MACE-MPA-0 (machine-learned potential) gives ZrTa₂Ge₂Si₄ (C222) a polycrystalline shear modulus in the Voigt-Reuss-Hill approximation of 119.4 GPa, a Hill Young's modulus EH of 297.1 GPa, a polycrystalline Poisson's ratio ν (Hill average) of 0.244, a longitudinal sound speed in the polycrystalline material of 6.469 km/s, a shear sound speed (polycrystalline) of 3.764 km/s and a Debye temperature (elastic) of 498.0 K. PET-OMAD-S (machine-learned potential) predicts that Pt₂CuAg₅ (I4/mmm) has a polycrystalline shear modulus in the Voigt-Reuss-Hill approximation of 45.39 GPa, a Hill Young's modulus EH of 123.8 GPa, a max. Γ phonon freq. (computed cell) of 210.1 cm⁻¹, an E_mix (ref. PtCu₃ and PtAg₃, both Pm3̄m) of 39.15 meV/atom, a polycrystalline Poisson's ratio ν (Hill average) of 0.364 and a longitudinal sound speed in the polycrystalline material of 4.002 km/s. PET-MAD-S 1.6 (machine-learned potential) predicts that Ba2Li3Ge (R-3m) (remark: doubtful: it relaxed to a cell whose proportions differ from the given one's by over 8%) has a polycrystalline shear modulus in the Voigt-Reuss-Hill approximation of 9.81 GPa, a Hill Young's modulus EH of 24.96 GPa, an elastic stiffness constant C11 of 40.65 GPa, an elastic stiffness constant C12 of 15.53 GPa, an elastic stiffness constant C13 of 9.74 GPa and an elastic stiffness constant C33 of 22.50 GPa. MACE-MPA-0 (machine-learned potential) gives BiGaS₃ (P2₁/m) a polycrystalline shear modulus in the Voigt-Reuss-Hill approximation of 10.51 GPa, a Hill Young's modulus EH of 27.25 GPa, a polycrystalline Poisson's ratio ν (Hill average) of 0.296, a longitudinal sound speed in the polycrystalline material of 2.820 km/s, a shear sound speed (polycrystalline) of 1.517 km/s and a Debye temperature (elastic) of 167.5 K.